{"compound": "SiOCH model surface of methylated a-SiO2 (2.8 Si-CH3/nm², 1.4 OH/nm²)", "system": "diethyl disulfide adsorbed, 1.45 nm² cell, gas at 10 Pa", "method": "transition-state theory on HSE06-D3(BJ)//r2SCAN+rVV10", "remark": "not checked against measurements; one patch of a glass that a learned potential made; the slab may have a lower form", "lg θ_eq for molecular adsorption at 250 °C, with no reactions considered": -5.4}